Calculated properties

At the PBEsol level, La2RuLi3 (space group R-3m) (remark: without LO-TO splitting) shows a top zone-centre optical mode of 516 cm-1.

According to PBEsol, Li2SrOsO6 (space group Fm-3m) (remark: without LO-TO splitting) has a top zone-centre optical mode of 872 cm-1.

According to r2SCAN, NiAg5 (space group Cmmm) (+0.75% biaxial strain in the (001) plane) (remark: without LO-TO splitting) has a top zone-centre optical mode of 182 cm-1.

At the r2SCAN level, Sr4PtPd (space group C2/m) (remark: without LO-TO splitting) shows a top zone-centre optical mode of 130 cm-1.

At the LDA level, K2TeCl4 (space group I4/mmm) (remark: without LO-TO splitting) shows a top zone-centre optical mode of 261 cm-1.

At the PBEsol level, ordered TaSi0.5Ge1.5 (space group P3m1) (remark: without LO-TO splitting) shows a top zone-centre optical mode of 357 cm-1.

According to r2SCAN+D3(BJ), Ta2Se (space group P4/nmm) (-1.6% uniaxial strain along [110]) (remark: without LO-TO splitting) has a top zone-centre optical mode of 217 cm-1.

According to PBEsol, lithium zinc orthophosphate (space group I-4) (-1% uniaxial strain along [100]) (remark: without LO-TO splitting) has a top zone-centre optical mode of 1003 cm-1.

At the r2SCAN+D3(BJ) level, LiZnCl3 (space group Cmc21) (remark: without LO-TO splitting) shows a top zone-centre optical mode of 336 cm-1.

At the GFN1-xTB (tight binding) level, ordered InAs0.8Sb0.2 (space group I-4m2) (remark: without LO-TO splitting) shows a top zone-centre optical mode of 233 cm-1.

At the PET-OMAD-S (machine-learned potential) level, ZnTlAlSeTe3 (space group P1) (remark: without LO-TO splitting) shows a top zone-centre optical mode of 328 cm-1.

At the r2SCAN level, beta-Y2Si2O7 (space group C2/m) (remark: without LO-TO splitting) shows a top zone-centre optical mode of 1082 cm-1.

At the PET-OMAD-S (machine-learned potential) level, HfAu4Zn3 (space group P4/mmm) (remark: without LO-TO splitting) shows a top zone-centre optical mode of 164 cm-1.

According to HSE06, Ba2OsBiO6 (space group R-3) (+1.5% uniaxial strain along [1-100], other dimensions held) (remark: not the ground state; without LO-TO splitting) has a top zone-centre optical mode of 741 cm-1.

At the HSE03 level, disilver selenide (space group P-3m1) (remark: without LO-TO splitting) shows a top zone-centre optical mode of 105 cm-1.

According to PET-OMat-S (machine-learned potential), CsKNaSb (space group P-3m1) (-3% uniaxial strain along [11-20]) (remark: without LO-TO splitting) has a top zone-centre optical mode of 154 cm-1.

According to PET-OMAD-S+D3(BJ) (machine-learned potential), Ti2Sn3S7Se3 (space group P3m1) (remark: without LO-TO splitting) has a top zone-centre optical mode of 368 cm-1.

According to r2SCAN, CsRbSbF5 (space group Amm2) (remark: without LO-TO splitting) has a top zone-centre optical mode of 538 cm-1.

According to r2SCAN+D3(BJ), titanium trisulphide (space group Cmcm) (remark: without LO-TO splitting) has a top zone-centre optical mode of 571 cm-1. When TiS3 (P21/m) is measured, the highest zone-centre phonon is 559 cm⁻¹ (Ag diatomic S-S stretch, Raman).

According to PET-OMat-S (machine-learned potential), TiIr (space group Cmcm) (remark: without LO-TO splitting) has a top zone-centre optical mode of 291 cm-1.

According to LDA, YTiIr2 (space group P4/mmm) (remark: without LO-TO splitting) has a top zone-centre optical mode of 318 cm-1.

According to PET-OMat-S+D3(BJ) (machine-learned potential), ordered In0.4Ga0.6N (space group I-4m2) (remark: without LO-TO splitting) has a top zone-centre optical mode of 647 cm-1.

At the PBEsol level, WNi6Zn (space group P4/mmm) (-1% biaxial strain in the (001) plane) (remark: without LO-TO splitting) shows a top zone-centre optical mode of 289 cm-1.

At the HSE06 level, Mg2RhAu4 (space group I4/mmm) (remark: without LO-TO splitting) shows a top zone-centre optical mode of 253 cm-1.